Simulation summary

formula; symmetry; system; theory; mean atomic volume [Å3/atom]
Sc3InAl2N6; P3m1; at 4 GPa; PBEsol; 10.3
ordered Hf0.25Zr0.75O2; #38; -; MACE-MPA-0+D3(BJ) (machine-learned potential); 11.4
InSbSe3; #71; -; PBE; 26.1
Ni4GeSi; Pmc21; -; PBEsol; 11.0